Simulation summary

At the r²SCAN level, N at the hcp Ru (21-31) twin grain boundary (one segregated atom for every 0.93 nm² of boundary) (remark: not checked against measurements; the host has moments that may be an artifact) shows a surface segregation energy from an interstitial site in bulk Ru, solute at its most stable site on either fracture surface (negative if bound) of -2.89 eV.

According to r²SCAN, O segregated to the coincidence interface between Ru(0001) and TiN(001) (1.01 nm² of interface per solute atom, surface cell ratio 16:11, relative rotation 4.3°, residual TiN strain 3.1% / -0.2%) (remark: not checked against measurements; an idealized interface, with no sites tried inside the TiN) has an interstitial-solute segregation energy to the TiN fracture surface from bulk ruthenium (negative for favorable segregation) of -4.33 eV.